Compound & System & Method & Remark & Core-level Si 2p3/2 binding energy (from the vacuum level of the adsorbate-free surface, calibrated to one measured line) [eV] \\
\hline
bare a-InGaZnO₄ surface & Si atom (bonded to 4 F, and to 2 O of the surface) of intact adsorbed SiF4, adsorbed at a surface density of 0.86 × 10¹⁴ per cm² & HSE06 ΔSCF on r²SCAN+rVV10 geometries & its lab check passed, but had no case like this; one small patch, and a learned potential made the glass & 109.41 \\